DFT results

Within LDA, neutral interstitial oxygen in V3P [#223] (32-atom simulation cell, V-rich chemical potentials) (remark: doubtful: it includes the strain energy of another functional's geometry) is found to have a formation enthalpy of -1.21 eV.
Within r²SCAN+D3(BJ)+SOC, a neutral V vacancy (next to 8 V) in V3Mo [Fm-3m] (32-atom cell) is found to have an electronic DOS in a window of about ±0.4 eV centered on the Fermi energy of 1.276 states/eV per atom.